{"formula": "a-HfO2 (6.7 OH/nm²)", "case": "reaction O-[C3H9Si]* + Hf(NO3)4 → O-Hf(NO3)3* + [C3H9Si]NO3 at a full inhibitor layer of (dimethylamino)trimethylsilane (bound by SiMe3(NMe2) + H* → SiC3H9* + C2H7N; 2.5 per nm²), less one molecule per cell,, 1.19 nm² cell, gas at 10 Pa", "xc": "transition-state theory on ωB97M-V//r2SCAN+rVV10", "remark": "not checked against measurements; one patch of a glass that a learned potential made; with estimated vibrations", "log10 of the site-normalized net reaction rate in s⁻¹ at 150 °C, with competing channels neglected": -12.3, "log10 of the site-normalized net reaction rate in s⁻¹ at 250 °C, with competing channels neglected": -7.4, "log10 of the site-normalized net reaction rate in s⁻¹ at 350 °C, with competing channels neglected": -4.1}